Calculated properties

## α-Al2O3 (R-3c), F on O's site next to Ga on Al's site, charge 0, spin 1/2, about C1 symmetry, nucleus: Al with 6 O at 1.82 to 1.99 Å, 3.62 Å from the atom with the most spin
DD-PBE0 on HSE06 geometries results
remark: this charge is never the stable one; the isotropic part lacks core polarization
²⁷Al isotropic hyperfine coupling constant: 11.3 MHz
²⁷Al dipolar hyperfine coupling b (A_∥ = a_iso + 2b): 0.77 MHz

## w-AlN, nearest-neighbor Si(Al)–Y(Al) pair, charge 0, spin 1/2, about C1 symmetry, nucleus: Al with 4 N at 1.87 to 1.90 Å, 3.13 Å from the atom with the most spin
r²SCAN on HSE06 geometries results
remark: the isotropic part lacks core polarization
²⁷Al isotropic hyperfine coupling constant: 36.2 MHz
²⁷Al dipolar hyperfine coupling b (A_∥ = a_iso + 2b): 1.92 MHz